formula, space group, system, theory, remark, result
AgAsF7, Pnma, "(010) slab, outermost layer 2 F, subsurface AgAsF3", DFT-r2SCAN, -, magnetic moment within the atomic spheres of the uppermost Ag atoms 0.46 μB
Ba2Cu2Ni, R-3m, -, r2SCAN+rVV10, -, "monolayer thickness between outermost atomic centers 5.10 Å; lattice strain on going from bulk to free-standing monolayer 0.8 %; interlayer spacing in the crystal 9.13 Å; d_min (interlayer, atom to atom) 3.94 Å"
anatase O2Ti, -, "interstitial H diffusion, q=+1", DFT-HSE06, this method missed its lab check, energy barrier for diffusion within the (0 0 1) plane 0.49 eV
orthorhombic BeSiN2, Pna21, "O on N's site, site 4a at 0.08 0.13 0.38", r2SCAN with HSE06 band edges, -, (+/−) level relative to the valence band maximum 5.26 eV; (+/−) level's depth below the conduction band minimum 1.24 eV
N8NbTi7, Fm-3m, dilute Ni impurity, DFT-r2SCAN, it replaces Nb, ΔH_soln (at solute saturation) 0.88 eV; solute relaxation volume -3.4 Å³ per solute atom; solute magnetic moment 1.4 μB
Tb7RhI12, R-3, "O on I's site, site 18f at 0.05 0.18 0.84, in the growth that favours it most", r2SCAN+rVV10 with HSE06 band edges, further charges may be stable, defect formation energy E^f for a mid-gap Fermi level 1.14 eV
orthorhombic La2O7Ti2, Cmc2_1, "(110) slab, outermost layer O, subsurface Ti and O, from the bulk band edges", DFT-HSE06, -, CBM depth below vacuum 2.4 eV
Ba3O26Si4Ta6, P-62m, "neutral vacant O site (Va(O)), 2d (1/3, 2/3, z) with z = 0.5, O-rich chemical potentials", DFT-r2SCAN, -, defect formation enthalpy ΔH_f 5.6 eV